First-principles data

InV₄C₂Sb in P6̄m2, no. 187, substitutional Ta impurity at the vanadium site (site 2 of 2), 1 of 16 replaced
functional: optB88-vdW
mean density of states in a window of roughly ±0.4 eV centred on E_F: 0.779 states/eV per atom